r2SCAN with HSE06 band edges predicts that Ru(Zr) in rhombohedral Pb2ZrTiO6 (R3m) (optimal growth conditions for doping, Ru at 0 eV and Zr at -7.58 eV on a chemical-potential scale where the pure elements are 0) (remark: not checked against measurements) has a formation energy with Fermi level at valence band top (charge +4) of -3.02 eV, a formation energy with Fermi level at valence band top (charge +3) of -2.56 eV, a formation energy with Fermi level at valence band top (charge +2) of -2.05 eV, a formation energy with Fermi level at valence band top (charge +1) of -1.46 eV, a formation energy with Fermi level at valence band top (charge 0) of 0.36 eV and a formation energy with Fermi level at valence band top (charge -1) of 2.52 eV. r2SCAN with HSE06 band edges predicts that Na on Zn's site in MgZn7Se8 (F-43m) (an ordered alloy, on the 24g site with 4 Se neighbours at a mean 2.46 Å, in the growth that favours it most, with chemical potentials relative to the elements of -1.96 eV for Na and -1.66 eV for Zn) (remark: not checked against measurements) has a formation energy with Fermi level at valence band top (charge +1) of 1.94 eV, a formation energy with Fermi level at valence band top (charge 0) of 1.48 eV, a formation energy with Fermi level at valence band top (charge -1) of 1.87 eV and a formation energy with Fermi level in mid gap of 0.62 eV. r2SCAN with HSE06 band edges predicts that interstitial Fe in HfSiO4 (I41/amd) (in the growth that favours it most, with chemical potentials relative to the elements of 0 eV for Fe) (remark: a lower state may be missing; not checked against measurements) has a formation energy with Fermi level at valence band top (charge +2) of -3.26 eV, a formation energy with Fermi level at valence band top (charge +1) of 0.29 eV, a formation energy with Fermi level at valence band top (charge 0) of 5.45 eV, a formation energy with Fermi level at valence band top (charge -1) of 11.12 eV, a formation energy with Fermi level at valence band top (charge -2) of 16.93 eV and a formation energy with Fermi level in mid gap of 3.91 eV. HSE06 gives Mn on Nb's site in ferroelectric LiNbO3 (R3c) (with the pure elements as reservoirs) (remark: a hybrid suits this metal reservoir poorly; not checked against measurements) a formation energy with Fermi level at valence band top (charge -2) of 10.49 eV and a formation energy with Fermi level at valence band top (charge -3) of 13.84 eV. r2SCAN with HSE06 band edges + a hydrogenic model with r2SCAN's band mass predicts that Be(Ga) in cubic ordered Ga0.75Al0.25P (P-43m) (chemically ordered alloy, growth conditions giving the lowest formation energy, Δμ(Be) = -0.23 eV, Δμ(Ga) = -0.56 eV with respect to elemental Be and Ga) (remark: not checked against measurements) has a formation energy with Fermi level at valence band top (charge 0) of 1.05 eV. r2SCAN with HSE06 band edges gives Ir on Ba's site in tetragonal BaTiO3 (P4mm) (in the growth that favours it most, with chemical potentials relative to the elements of 0 eV for Ir and -5.45 eV for Ba) (remark: the perfect host is probably unstable at 0 K; not checked against measurements) a formation energy with Fermi level at valence band top (charge +4) of -2.49 eV, a formation energy with Fermi level at valence band top (charge +3) of -1.58 eV, a formation energy with Fermi level at valence band top (charge +2) of -0.37 eV, a formation energy with Fermi level at valence band top (charge +1) of 1.00 eV, a formation energy with Fermi level at valence band top (charge 0) of 3.31 eV and a formation energy with Fermi level at valence band top (charge -1) of 5.81 eV. r2SCAN+rVV10 with HSE06 band edges predicts that Y(Pb) in rock-salt PbSe (Fm-3m) (optimal growth conditions for doping, Y at -3.49 eV and Pb at 0 eV on a chemical-potential scale where the pure elements are 0) (remark: not checked against measurements) has a formation energy with Fermi level at valence band top (charge +1) of -0.66 eV and a formation energy with Fermi level in mid gap of -0.30 eV. r2SCAN+rVV10 with HSE06 band edges gives Se on S's site in wurtzite CdS (P63mc) (in the growth that favours it most, with chemical potentials relative to the elements of 0 eV for Se and -0.12 eV for S) (remark: not checked against measurements) a formation energy with Fermi level at valence band top (charge +2) of 0.61 eV, a formation energy with Fermi level at valence band top (charge 0) of 0.03 eV and a formation energy with Fermi level in mid gap of 0.03 eV. r2SCAN with HSE06 band edges gives Er(Sr) in cubic SrTiO3 (Pm-3m) (optimal growth conditions for doping, Er at -2.54 eV and Sr at -2.13 eV on a chemical-potential scale where the pure elements are 0) (remark: the guest's 4f shell is frozen; not checked against measurements) a formation energy with Fermi level at valence band top (charge +1) of -2.95 eV and a formation energy with Fermi level in mid gap of -1.28 eV. r2SCAN+rVV10 with HSE06 band edges predicts that Ba(Ge) in cristobalite-like GeSe2 (I-42d) (optimal growth conditions for doping, Ba at -5.19 eV and Ge at -0.9 eV on a chemical-potential scale where the pure elements are 0) (remark: not converged with the cell's size; not checked against measurements) has a formation energy with Fermi level at valence band top (charge +2) of 1.82 eV, a formation energy with Fermi level at valence band top (charge +1) of 2.34 eV, a formation energy with Fermi level at valence band top (charge 0) of 3.05 eV and a formation energy with Fermi level at valence band top (charge -2) of 5.62 eV. r2SCAN+rVV10 with HSE06 band edges predicts that Li(In) in cubic ordered In0.75Al0.25As (P-43m) (chemically ordered alloy, growth conditions giving the lowest formation energy, Δμ(Li) = -1.15 eV, Δμ(In) = -0.72 eV with respect to elemental Li and In) (remark: not checked against measurements) has a formation energy with Fermi level at valence band top (charge +2) of 2.32 eV, a formation energy with Fermi level at valence band top (charge 0) of 2.18 eV, a formation energy with Fermi level at valence band top (charge -1) of 2.22 eV, a formation energy with Fermi level at valence band top (charge -2) of 2.53 eV and a formation energy with Fermi level in mid gap of 1.50 eV. r2SCAN with HSE06 band edges gives Sb(Mg) in orthorhombic ordered Mg0.5Zn0.5O (Pmc21) (chemically ordered alloy, growth conditions giving the lowest formation energy, Δμ(Sb) = 0 eV, Δμ(Mg) = -3.47 eV with respect to elemental Sb and Mg) (remark: the host itself is unstable; the chemical potentials are unsure; not checked against measurements) a formation energy with Fermi level at valence band top (charge +1) of -1.18 eV and a formation energy with Fermi level in mid gap of 0.75 eV. r2SCAN with HSE06 band edges gives Er on C's site in Si2CN4 (Aea2) (with chemical potentials relative to the elements of -5.01 eV for Er and 0 eV for C) (remark: the host itself is unstable; the chemical potentials are unsure; not converged with the cell's size; the guest's 4f shell is frozen; not checked against measurements) a formation energy with Fermi level at valence band top (charge +2) of 2.24 eV, a formation energy with Fermi level at valence band top (charge +1) of 3.92 eV, a formation energy with Fermi level at valence band top (charge 0) of 5.65 eV, a formation energy with Fermi level at valence band top (charge -1) of 8.48 eV, a formation energy with Fermi level at valence band top (charge -2) of 12.82 eV and a formation energy with Fermi level in mid gap of 5.59 eV. r2SCAN with HSE06 band edges gives Be on Al's site in Al7BN8 (Cm) (an ordered alloy, on the 4b site with 4 N neighbours at a mean 1.90 Å, in the growth that favours it most, with chemical potentials relative to the elements of -1.33 eV for Be and -2.23 eV for Al) (remark: the host itself is unstable; the chemical potentials are unsure; not checked against measurements) a formation energy with Fermi level at valence band top (charge +3) of -0.98 eV, a formation energy with Fermi level at valence band top (charge +2) of -1.05 eV, a formation energy with Fermi level at valence band top (charge +1) of -0.23 eV, a formation energy with Fermi level at valence band top (charge 0) of 1.87 eV, a formation energy with Fermi level at valence band top (charge -1) of 3.35 eV and a formation energy with Fermi level in mid gap of 0.80 eV. r2SCAN with HSE06 band edges predicts that a Ru atom occupying a Dy lattice site in cubic dysprosium oxide (Wyckoff 8a site with 6 O neighbours, mean distance 2.28 Å, under the most favourable growth conditions, Δμ_Ru = 0 eV and Δμ_Dy = -6.49 eV relative to the elemental phases) (remark: an unsure finite-size correction; the guest's 4f shell is frozen; not checked against measurements) has a formation energy with Fermi level at valence band top (charge +4) of -3.72 eV, a formation energy with Fermi level at valence band top (charge -4) of 21.32 eV and a formation energy with Fermi level at valence band top (charge -5) of 27.68 eV. r2SCAN with HSE06 band edges + a hydrogenic model with r2SCAN's band mass predicts that Si on N's site in wurtzite InN (P63mc) (with chemical potentials relative to the elements of -2.71 eV for Si and -0.2 eV for N) (remark: an unsure finite-size correction; not checked against measurements) has a formation energy with Fermi level at valence band top (charge +1) of 3.55 eV and a formation energy with Fermi level at valence band top (charge 0) of 4.23 eV. r2SCAN with HSE06 band edges gives Na(Al) in luzonite Ga0.75Al0.25As (P-43m) (chemically ordered alloy, growth conditions giving the lowest formation energy, Δμ(Na) = -0.85 eV, Δμ(Al) = -1.07 eV with respect to elemental Na and Al) (remark: not converged with the cell's size; not checked against measurements) a formation energy with Fermi level at valence band top (charge +1) of 2.87 eV. r2SCAN with HSE06 band edges + a hydrogenic model with r2SCAN's band mass gives Al(Mg) in cubic ordered Mg0.25Zn0.75Se (P-43m) (chemically ordered alloy, growth conditions giving the lowest formation energy, Δμ(Al) = -0.07 eV, Δμ(Mg) = -1.24 eV with respect to elemental Al and Mg) (remark: not checked against measurements) a formation energy with Fermi level at valence band top (charge 0) of 0.73 eV. r2SCAN+rVV10 with HSE06 band edges gives K(Ga) in GaSb-I (optimal growth conditions for doping, K at -1.17 eV and Ga at -0.33 eV on a chemical-potential scale where the pure elements are 0) (remark: an unsure finite-size correction; not converged with the cell's size; not checked against measurements) a formation energy with Fermi level at valence band top (charge 0) of 3.10 eV, a formation energy with Fermi level at valence band top (charge -1) of 3.49 eV, a formation energy with Fermi level at valence band top (charge -2) of 3.94 eV and a formation energy with Fermi level in mid gap of 3.05 eV. r2SCAN with HSE06 band edges predicts that Ta(La) in rhombohedral LaAlO3 (R-3c) (optimal growth conditions for doping, Ta at 0 eV and La at -3 eV on a chemical-potential scale where the pure elements are 0) (remark: a lower state may be missing; not checked against measurements) has a formation energy with Fermi level at valence band top (charge -2) of 14.84 eV. HSE06 predicts that W(i) in normal spinel MgAl2O4 (each chemical potential set to the energy per atom of the pure element) (remark: a lower state may be missing; the guest may have taken a host atom's site; a hybrid suits this metal reservoir poorly; not checked against measurements) has a formation energy with Fermi level at valence band top (charge +5) of -7.49 eV. r2SCAN with HSE06 band edges gives Cr(i) in cubic ordered In0.25Al0.75P (P-43m) (ordered alloy, under the most favorable growth conditions for the defect, Δμ_Cr = -0.4 eV relative to the elemental phase) (remark: a lower state may be missing; not checked against measurements) a formation energy with Fermi level at valence band top (charge +2) of 0.23 eV, a formation energy with Fermi level at valence band top (charge +1) of 0.57 eV, a formation energy with Fermi level at valence band top (charge 0) of 2.92 eV and a formation energy with Fermi level in mid gap of 1.78 eV. r2SCAN+rVV10 with HSE06 band edges gives interstitial Ar in zinc-blende CdTe (F-43m) (in the growth that favours it most, with chemical potentials relative to the elements of 0 eV for Ar) (remark: a lower state may be missing; not checked against measurements) a formation energy with Fermi level at valence band top (charge 0) of 1.66 eV and a formation energy with Fermi level in mid gap of 1.66 eV. r2SCAN+rVV10 with HSE06 band edges gives W(Mg) in tetragonal ordered Mg0.5Zn0.5Se (P-4m2) (chemically ordered alloy, growth conditions giving the lowest formation energy, Δμ(W) = 0 eV, Δμ(Mg) = -2.03 eV with respect to elemental W and Mg) (remark: not checked against measurements) a formation energy with Fermi level at valence band top (charge +2) of 0.32 eV, a formation energy with Fermi level at valence band top (charge +1) of 1.86 eV, a formation energy with Fermi level at valence band top (charge -1) of 6.94 eV, a formation energy with Fermi level at valence band top (charge -2) of 10.17 eV and a formation energy with Fermi level in mid gap of 3.26 eV. r2SCAN with HSE06 band edges gives Sr(Zn) in zinc-blende ZnS (F-43m) (optimal growth conditions for doping, Sr at -4.89 eV and Zn at -1.97 eV on a chemical-potential scale where the pure elements are 0) (remark: not converged with the cell's size; not checked against measurements) a formation energy with Fermi level at valence band top (charge 0) of 2.12 eV and a formation energy with Fermi level in mid gap of 2.12 eV. HSE06 predicts that W(i) in cubic ordered ZnSe0.25S0.75 (P-43m) (ordered compound, μi set to the pure elements) (remark: a lower state may be missing; a hybrid suits this metal reservoir poorly; not checked against measurements) has a formation energy with Fermi level at valence band top (charge -1) of 9.54 eV. r2SCAN with HSE06 band edges gives Re(Pb) in tetragonal PbTiO3 (P4mm) (optimal growth conditions for doping, Re at 0 eV and Pb at -0.23 eV on a chemical-potential scale where the pure elements are 0) (remark: not checked against measurements) a formation energy with Fermi level at valence band top (charge -2) of 8.03 eV and a formation energy with Fermi level at valence band top (charge -3) of 10.54 eV. r2SCAN+rVV10 with HSE06 band edges predicts that Be(Mo) in 2H-MoSe2 (optimal growth conditions for doping, Be at -1.88 eV and Mo at -2.27 eV on a chemical-potential scale where the pure elements are 0) (remark: a lower state may be missing; an unsure finite-size correction; not checked against measurements) has a formation energy with Fermi level at valence band top (charge -4) of 8.46 eV. HSE06 gives Fe(Si) in zircon-type ZrSiO4 (each chemical potential set to the energy per atom of the pure element) (remark: a hybrid suits this metal reservoir poorly; not checked against measurements) a formation energy with Fermi level at valence band top (charge -2) of 12.92 eV. r2SCAN+rVV10 with HSE06 band edges gives Rh(Al) in tetragonal ordered Ga0.5Al0.5Sb (P-4m2) (chemically ordered alloy, growth conditions giving the lowest formation energy, Δμ(Rh) = -1.83 eV, Δμ(Al) = -0.48 eV with respect to elemental Rh and Al) (remark: a lower state may be missing; not checked against measurements) a formation energy with Fermi level at valence band top (charge +1) of 2.62 eV, a formation energy with Fermi level at valence band top (charge 0) of 3.03 eV and a formation energy with Fermi level in mid gap of 3.03 eV. r2SCAN with HSE06 band edges predicts that Pd(i) in monoclinic WO3 (P21/c) (at the chemical-potential limit giving the lowest formation energy, Δμ(Pd) = 0 eV (elemental reference)) (remark: a lower state may be missing; the defect may not keep this charge in a larger cell; not checked against measurements) has a formation energy with Fermi level at valence band top (charge -1) of 5.80 eV. r2SCAN+rVV10 with HSE06 band edges gives Li(Al) in cubic ordered AlSb0.75As0.25 (P-43m) (chemically ordered alloy, growth conditions giving the lowest formation energy, Δμ(Li) = -1.01 eV, Δμ(Al) = -0.48 eV with respect to elemental Li and Al) (remark: not converged with the cell's size; not checked against measurements) a formation energy with Fermi level at valence band top (charge 0) of 2.10 eV.